Calculated properties

r2SCAN meta-GGA predicts that Ti3VZn2 intermetallic (P4/mmm) has an unscreened plasma frequency of 1.78 eV, an RMS Fermi velocity of 1.92 ×10⁵ m/s, a ρλ of 32.0 ×10⁻¹⁶ Ω m², a minimum plasma frequency of 1.28 eV, a max. plasma freq. of 1.98 eV and a ρ × λ (best axis) of 26.1 ×10⁻¹⁶ Ω m².

r2SCAN meta-GGA predicts that the bismuth niobium oxide Bi6NbO12 (R-3) has an unscreened plasma frequency of 1.46 eV, an RMS Fermi velocity of 1.49 ×10⁵ m/s, a ρλ of 39.1 ×10⁻¹⁶ Ω m², a minimum plasma frequency of 0.93 eV, a max. plasma freq. of 1.66 eV and a ρ × λ (best axis) of 31.4 ×10⁻¹⁶ Ω m².

r2SCAN+rVV10 predicts that PdAuBi4 intermetallic (I4/mcm) has an unscreened plasma frequency of 4.32 eV, an RMS Fermi velocity of 6.68 ×10⁵ m/s, a ρλ of 18.6 ×10⁻¹⁶ Ω m², a minimum plasma frequency of 4.29 eV, a max. plasma freq. of 4.36 eV and a ρ × λ (best axis) of 18.5 ×10⁻¹⁶ Ω m².

r2SCAN+rVV10 gives AgAu2SiTe4 (I-42m) an unscreened plasma frequency of 2.86 eV, an RMS Fermi velocity of 3.75 ×10⁵ m/s, a ρλ of 25.4 ×10⁻¹⁶ Ω m², a minimum plasma frequency of 2.72 eV, a max. plasma freq. of 2.93 eV and a ρ × λ (best axis) of 22.8 ×10⁻¹⁶ Ω m².

r2SCAN meta-GGA predicts that Y2MnNi3Ga4 intermetallic (P-4m2) has an unscreened plasma frequency of 3.06 eV, an RMS Fermi velocity of 3.16 ×10⁵ m/s, a ρλ of 17.6 ×10⁻¹⁶ Ω m², a minimum plasma frequency of 1.69 eV, a max. plasma freq. of 3.56 eV and a ρ × λ (best axis) of 13.1 ×10⁻¹⁶ Ω m².

r2SCAN meta-GGA predicts that La2Al2Ge2C (C2/m) has an unscreened plasma frequency of 1.40 eV, an RMS Fermi velocity of 4.01 ×10⁵ m/s, a ρλ of 108 ×10⁻¹⁶ Ω m², a minimum plasma frequency of 1.21 eV, a max. plasma freq. of 1.57 eV and a ρ × λ (best axis) of 94.5 ×10⁻¹⁶ Ω m².

r2SCAN meta-GGA predicts that Pa2O4F (R-3m) has an unscreened plasma frequency of 1.34 eV, an RMS Fermi velocity of 1.60 ×10⁵ m/s, a ρλ of 45.5 ×10⁻¹⁶ Ω m², a minimum plasma frequency of 0.22 eV, a max. plasma freq. of 1.64 eV and a ρ × λ (best axis) of 30.7 ×10⁻¹⁶ Ω m².

r2SCAN meta-GGA predicts that the calcium scandium zirconium nitride CaSc2Zr3N6 (C2/m) has an unscreened plasma frequency of 5.01 eV, an RMS Fermi velocity of 7.69 ×10⁵ m/s, a ρλ of 15.5 ×10⁻¹⁶ Ω m², a minimum plasma frequency of 4.81 eV, a max. plasma freq. of 5.14 eV and a ρ × λ (best axis) of 14.4 ×10⁻¹⁶ Ω m².

r2SCAN meta-GGA predicts that CaHf4Pd5 intermetallic (P4/mmm) has an unscreened plasma frequency of 4.50 eV, an RMS Fermi velocity of 4.31 ×10⁵ m/s, a ρλ of 11.0 ×10⁻¹⁶ Ω m², a minimum plasma frequency of 3.54 eV, a max. plasma freq. of 4.90 eV and a ρ × λ (best axis) of 9.53 ×10⁻¹⁶ Ω m².

r2SCAN meta-GGA predicts that MnRhIr2 intermetallic (I-4m2) has an unscreened plasma frequency of 4.59 eV, an RMS Fermi velocity of 3.50 ×10⁵ m/s, a ρλ of 9.71 ×10⁻¹⁶ Ω m², a minimum plasma frequency of 2.54 eV, a max. plasma freq. of 5.32 eV and a ρ × λ (best axis) of 7.59 ×10⁻¹⁶ Ω m².

r2SCAN meta-GGA gives FeTeSe (Pmn21) an unscreened plasma frequency of 2.14 eV, an RMS Fermi velocity of 3.61 ×10⁵ m/s, a ρλ of 43.8 ×10⁻¹⁶ Ω m², a minimum plasma frequency of 1.75 eV, a max. plasma freq. of 2.46 eV and a ρ × λ (best axis) of 34.4 ×10⁻¹⁶ Ω m².

r2SCAN meta-GGA gives NiIrZnGa (F-43m) an unscreened plasma frequency of 5.93 eV, an RMS Fermi velocity of 6.23 ×10⁵ m/s, a ρλ of 10.4 ×10⁻¹⁶ Ω m² and a transport spin polarization P_t of 13 %.

r2SCAN meta-GGA predicts that Sc3Zr3Al2 intermetallic (Pmmm) has an unscreened plasma frequency of 2.31 eV, an RMS Fermi velocity of 2.29 ×10⁵ m/s, a ρλ of 23.1 ×10⁻¹⁶ Ω m², a minimum plasma frequency of 2.06 eV, a max. plasma freq. of 2.48 eV and a ρ × λ (best axis) of 19.4 ×10⁻¹⁶ Ω m².

r2SCAN meta-GGA gives the rubidium palladium oxide Rb3Pd2O6 (R-3) an unscreened plasma frequency of 0.84 eV, an RMS Fermi velocity of 1.44 ×10⁵ m/s, a ρλ of 110 ×10⁻¹⁶ Ω m², a minimum plasma frequency of 0.15 eV, a max. plasma freq. of 1.43 eV and a ρ × λ (best axis) of 38.1 ×10⁻¹⁶ Ω m².

r2SCAN meta-GGA gives ScVMn4 (R3m) an unscreened plasma frequency of 3.02 eV, an RMS Fermi velocity of 2.77 ×10⁵ m/s, a ρλ of 16.9 ×10⁻¹⁶ Ω m², a minimum plasma frequency of 2.99 eV, a max. plasma freq. of 3.08 eV and a ρ × λ (best axis) of 15.7 ×10⁻¹⁶ Ω m².

r2SCAN meta-GGA gives Ti2PdIn (P4/mmm) an unscreened plasma frequency of 3.52 eV, an RMS Fermi velocity of 4.19 ×10⁵ m/s, a ρλ of 17.6 ×10⁻¹⁶ Ω m², a minimum plasma frequency of 2.53 eV, a max. plasma freq. of 3.92 eV and a ρ × λ (best axis) of 14.0 ×10⁻¹⁶ Ω m².

r2SCAN meta-GGA predicts that the silver palladium iridium oxide Ag3Pd3IrO8 (C2/m) has an unscreened plasma frequency of 0.80 eV, an RMS Fermi velocity of 1.25 ×10⁵ m/s, a ρλ of 102 ×10⁻¹⁶ Ω m², a minimum plasma frequency of 0.64 eV, a max. plasma freq. of 0.99 eV and a ρ × λ (best axis) of 68.7 ×10⁻¹⁶ Ω m².

r2SCAN meta-GGA gives Ba2Ag2Au3 intermetallic (Cmcm) an unscreened plasma frequency of 2.83 eV, an RMS Fermi velocity of 5.62 ×10⁵ m/s, a ρλ of 36.5 ×10⁻¹⁶ Ω m², a minimum plasma frequency of 2.49 eV, a max. plasma freq. of 3.07 eV and a ρ × λ (best axis) of 32.9 ×10⁻¹⁶ Ω m².

r2SCAN meta-GGA gives ordered SrPd2Ge1.5Si0.5 (P-4m2) an unscreened plasma frequency of 5.08 eV, an RMS Fermi velocity of 6.64 ×10⁵ m/s, a ρλ of 12.9 ×10⁻¹⁶ Ω m², a minimum plasma frequency of 3.25 eV, a max. plasma freq. of 5.79 eV and a ρ × λ (best axis) of 9.73 ×10⁻¹⁶ Ω m².

r2SCAN meta-GGA gives Ca2Au3Zn4Sn intermetallic (P-4m2) an unscreened plasma frequency of 5.33 eV, an RMS Fermi velocity of 7.21 ×10⁵ m/s, a ρλ of 13.5 ×10⁻¹⁶ Ω m², a minimum plasma frequency of 2.91 eV, a max. plasma freq. of 6.20 eV and a ρ × λ (best axis) of 10.2 ×10⁻¹⁶ Ω m².

r2SCAN meta-GGA gives Ca2Pt2Zn3 intermetallic (C2/m) an unscreened plasma frequency of 4.59 eV, an RMS Fermi velocity of 5.90 ×10⁵ m/s, a ρλ of 14.8 ×10⁻¹⁶ Ω m², a minimum plasma frequency of 3.71 eV, a max. plasma freq. of 5.06 eV and a ρ × λ (best axis) of 12.3 ×10⁻¹⁶ Ω m².

r2SCAN meta-GGA gives HfNiIrGa (I-4m2) an unscreened plasma frequency of 2.09 eV, an RMS Fermi velocity of 2.67 ×10⁵ m/s, a ρλ of 34.6 ×10⁻¹⁶ Ω m², a minimum plasma frequency of 1.80 eV, a max. plasma freq. of 2.58 eV and a ρ × λ (best axis) of 23.2 ×10⁻¹⁶ Ω m².

r2SCAN meta-GGA predicts that the lanthanum copper zinc silicide La2CuZnSi2 (P-6m2) has an unscreened plasma frequency of 2.72 eV, an RMS Fermi velocity of 2.89 ×10⁵ m/s, a ρλ of 22.2 ×10⁻¹⁶ Ω m², a minimum plasma frequency of 1.02 eV, a max. plasma freq. of 3.25 eV and a ρ × λ (best axis) of 15.9 ×10⁻¹⁶ Ω m².

r2SCAN meta-GGA gives Sc11Pd4Al9 (Cmmm) an unscreened plasma frequency of 2.67 eV, an RMS Fermi velocity of 3.25 ×10⁵ m/s, a ρλ of 25.8 ×10⁻¹⁶ Ω m², a minimum plasma frequency of 1.50 eV, a max. plasma freq. of 3.89 eV and a ρ × λ (best axis) of 14.3 ×10⁻¹⁶ Ω m².

r2SCAN+rVV10 predicts that the chromium tantalum selenide CrTaSe4 (P2/m) has an unscreened plasma frequency of 1.66 eV, an RMS Fermi velocity of 4.23 ×10⁵ m/s, a ρλ of 79.7 ×10⁻¹⁶ Ω m², a minimum plasma frequency of 0.41 eV, a max. plasma freq. of 2.51 eV and a ρ × λ (best axis) of 37.5 ×10⁻¹⁶ Ω m².

r2SCAN meta-GGA gives tricopper silicide (Cmcm) an unscreened plasma frequency of 6.56 eV, an RMS Fermi velocity of 8.60 ×10⁵ m/s, a ρλ of 10.2 ×10⁻¹⁶ Ω m², a minimum plasma frequency of 5.92 eV, a max. plasma freq. of 7.41 eV and a ρ × λ (best axis) of 8.24 ×10⁻¹⁶ Ω m².

r2SCAN meta-GGA gives the vanadium nickel germanide V2NiGe (P21/m) an unscreened plasma frequency of 2.69 eV, an RMS Fermi velocity of 2.48 ×10⁵ m/s, a ρλ of 18.8 ×10⁻¹⁶ Ω m², a minimum plasma frequency of 1.87 eV, a max. plasma freq. of 3.35 eV and a ρ × λ (best axis) of 13.1 ×10⁻¹⁶ Ω m².

r2SCAN meta-GGA gives Nb3V4Sn2 intermetallic (P-3m1) an unscreened plasma frequency of 1.50 eV, an RMS Fermi velocity of 1.85 ×10⁵ m/s, a ρλ of 42.6 ×10⁻¹⁶ Ω m², a minimum plasma frequency of 1.28 eV, a max. plasma freq. of 1.60 eV and a ρ × λ (best axis) of 38.9 ×10⁻¹⁶ Ω m².

r2SCAN meta-GGA gives the calcium silver indium sulfide CaAg2InS4 (I-42m) an unscreened plasma frequency of 2.93 eV, an RMS Fermi velocity of 6.74 ×10⁵ m/s, a ρλ of 38.9 ×10⁻¹⁶ Ω m², a minimum plasma frequency of 0.37 eV, a max. plasma freq. of 3.57 eV and a ρ × λ (best axis) of 26.1 ×10⁻¹⁶ Ω m².

r2SCAN meta-GGA predicts that Pd3CuZn6 intermetallic (P21/m) has an unscreened plasma frequency of 6.29 eV, an RMS Fermi velocity of 8.44 ×10⁵ m/s, a ρλ of 11.2 ×10⁻¹⁶ Ω m², a minimum plasma frequency of 5.06 eV, a max. plasma freq. of 7.70 eV and a ρ × λ (best axis) of 7.93 ×10⁻¹⁶ Ω m².

r2SCAN meta-GGA predicts that VFe5Si4 (P4/mmm) has an unscreened plasma frequency of 3.02 eV, an RMS Fermi velocity of 3.37 ×10⁵ m/s, a ρλ of 20.6 ×10⁻¹⁶ Ω m², a minimum plasma frequency of 1.89 eV, a max. plasma freq. of 3.45 eV and a ρ × λ (best axis) of 16.0 ×10⁻¹⁶ Ω m².

r2SCAN meta-GGA predicts that Sr6Ag3Au intermetallic (P21/m) has an unscreened plasma frequency of 2.10 eV, an RMS Fermi velocity of 2.80 ×10⁵ m/s, a ρλ of 35.0 ×10⁻¹⁶ Ω m², a minimum plasma frequency of 1.86 eV, a max. plasma freq. of 2.24 eV and a ρ × λ (best axis) of 30.7 ×10⁻¹⁶ Ω m².